{"formula": "bare 4H-SiC(11-20)", "case": "surface Si atom (bonded to 3 C, and to O of the adsorbate; 0.1 Å below the adsorbate-free surface's top heavy atom) beside intact adsorbed EtOH, coverage 0.93 per nm²", "xc": "r2SCAN+rVV10", "remark": "at best metastable, as a reacted form is lower", "smallest bond length d(Si–C) [Å]": 1.79, "length of the longest silicon–carbon bond [Å]": 1.88, "Si–O bond length to the adsorbate [Å]": 1.82}